DFT results

formula; symmetry; case; theory; remark; result
otherwise H-covered Si(110); -; reaction SiH4(g) → SiH3* + H* (dissociative adsorption) at two top atoms that surface each other across a trough (bare Si and bare Si), 1.25 nm² cell; rev-vdW-DF2//r2SCAN+rVV10; not checked against measurements; "E_ads of the unreacted molecule (negative = bound) -0.18 eV; reaction energy relative to the separated reactants -2.34 eV"
SiO adsorbate on Ni-terminated δ-Ni₂Si(100) (lattice axes b < a < c); -; -; optB88-vdW//rev-vdW-DF2; the same calculation in rev-vdW-DF2 missed its lab check; "energy of adsorption (negative = exothermic) -2.33 eV; reaction energy to form it from the gases H₂O, SiH₄ and H₂ -1.10 eV"
polar orthorhombic (Pca21) HfO₂ with Al on 6.25% of the cation sites and compensating vacancies on 1.56% of the O sites; -; biaxially strained (-3%) (001) film, single Hf₃₀Al₂O₆₃ SQS, coherent polarization reversal by exchange of the polar and nonpolar spacer layers; r²SCAN; not checked against measurements; "ferroelectric switching barrier 71.8 meV per formula unit; energy of the switched state referenced to the as-built state, dopants staying on the same sites 34.3 meV per formula unit; spontaneous polarization P_s (half the switched charge along c) 52.8 μC/cm2"
gaseous Sc(SH)2⁺; -; singlet, cation of: bis(sulfanyl)scandium; ωB97X-D3(BJ); -; "centre-to-ligand Sc–S distance 2.287 Å; angle subtended at Sc by two S atoms 110 °"
clean GaN(0001) with N adatoms, strained by +1.5% in its plane; -; reaction 2 N (adatoms) → N2(g) (desorption of a group V dimer) at two adatoms in neighbouring hollows (bare N and bare N), not counting the cost of moving one adatom there from the 2×2 pattern, 1.08 nm² cell; r2SCAN+rVV10; -; ZPE contribution to the reaction energy, taken to the separated products -0.09 eV
CH₃C(CH₃)OH adsorbed on the Cu (111) facet; -; -; optB88-vdW//rev-vdW-DF2; the same calculation in rev-vdW-DF2 missed its lab check; reaction energy to form it from the gases CH₄, H₂O and H₂ 2.67 eV
bare RuAl(110); -; "C atom (bonded to 3 H and N; one of 6 alike) of intact adsorbed Sn(NMe2)4, coverage 1.00 per nm²"; RPBE ΔSCF on r2SCAN+rVV10 geometries; "its lab check passed, but had no case like this; partly dissociated, with a bond stretched by over 18%; at best metastable, as a reacted form is lower"; C 1s XPS peak position on a Fermi-referenced binding-energy scale calibrated with one measured line 285.07 eV
amorphous SiO₂ with 4.1×10¹⁴ OH/cm²; -; "reaction O-SiHMe(OEt)* + H2O → O-SiHMe(OH)* + EtOH (co-reactant's ligand exchange; following O-H* + SiHMe(OEt)2 → O-SiHMe(OEt)* + EtOH; the grafted Si is bonded to one O of the surface), 1.45 nm² surface cell"; transition-state theory on HSE06-D3(BJ)//r2SCAN+rVV10; "r2SCAN+rVV10 missed its lab check on barriers; one patch of a glass that a learned potential made"; "log10 of the reaction rate per free site in s⁻¹ from the gas at 1 Torr and 100 °C -5.6; log10 of the reaction rate per free site in s⁻¹ from the gas at 1 Torr and 200 °C -4.2; log10 of the reaction rate per free site in s⁻¹ from the gas at 1 Torr and 300 °C -3.3; log10 of the reaction rate per free site in s⁻¹ from the gas at 1 Torr and 400 °C -2.6; log10 k (s⁻¹) for barrier crossing from the adsorbed state, 100 °C -1.1; log10 k (s⁻¹) for barrier crossing from the adsorbed state, 200 °C 1.5"
N on O's site in amorphous InGaZnO4 (cooled at 3 K/ps); -; at an O site originally bonded to Ga at 1.89 Å, Ga at 1.89 Å, Ga at 1.92 Å; DD-PBE0; "a learned potential made the glass; not checked against measurements, and a related check on crystals missed; one site in one model"; "ΔE for filling V_O with ½N₂ (q = 0 → -1, E_F = E_CBM, negative if favorable) -0.53 eV; ΔE for filling V_O with ½N₂ (q = +2 → -1, E_F = E_CBM, negative if favorable) 0.27 eV"
Co(0001), with a full layer of H in fcc hollows; -; HfCl4 adsorbed, 0.84 nm² cell, gas at 10 Pa; transition-state theory on r2SCAN+rVV10; "not checked against measurements; another reaction may be faster"; log₁₀ of the equilibrium fractional surface coverage of the undissociated molecule at 250 °C, reactions excluded -8.4
rutile GeO2; P42/mnm; N on O's site next to a vacancy of O, charge +1, atom: O with 3 Ge at 1.76 to 1.87 Å, 3.9 Å from the defect; r2SCAN ΔSCF; such values missed their lab check; "O 1s core-level shift (CLS) referenced to the ideal bulk crystal 0.99 eV; initial-state component of the oxygen 1s XPS chemical shift, referenced to the defect-free host 0.80 eV; final-state relaxation contribution to the O 1s BE shift from the perfect-lattice value 0.19 eV"
gas-phase dissociative electron attachment e⁻ + Si(vinyl) → Si⁻ + C2H3; -; -; ωB97M-V//ωB97X-D3(BJ); not checked against measurements; E_th (thermochemical, 0 K) 2.24 eV
reaction between adsorbed NH₂ and one oxygen adatom giving surface-bound NH and OH on the Si-terminated (011) face of MnP-structured RhSi (axes chosen so that b < a < c); -; -; rev-vdW-DF2; not checked against measurements; reaction energy at infinite separation of the adsorbed species 0.17 eV
YCuSb2; P4/nmm; r2SCAN structure; r²SCAN; -; "ballistic conductance per unit area across the (001) plane 0.182 ×10¹⁵ S/m²; ballistic conductance per unit area across the (100) plane 0.495 ×10¹⁵ S/m²; ballistic conductance per unit area across the (110) plane 0.438 ×10¹⁵ S/m²; ballistic conductance per unit area across the (101) plane 0.462 ×10¹⁵ S/m²; ballistic conductance per unit area across the (111) plane 0.423 ×10¹⁵ S/m²"
the reaction MoO2Br* → MoOBr* + O* on Mo(321); -; -; r2SCAN+rVV10//rev-vdW-DF2; this method puts whole depositions too far uphill; reaction energy at infinite separation of the adsorbed species -0.49 eV
amorphous 2:2:1 indium-gallium-zinc oxide; -; "Ga atom (bonded to 4 O; 3.07 Å from the defect) at interstitial H (charge -1; as H on metal; nearest metals In at 1.9 Å, In at 2.0 Å, Ga at 2.6 Å, Ga at 3.1 Å and In at 3.1 Å)"; r²SCAN; "not checked against measurements; a learned potential made the glass; usually not the lowest form at this charge; without the cell's charged background, about 0.2 eV higher per unit of positive charge; with the core hole its sign may differ"; "initial-state Ga 1s core-level binding energy shift relative to the Ga average in the defect-free film 0.14 eV; initial-state Ga 1s core-level shift (CLS) from the same atom's binding energy in the pristine structure 0.01 eV"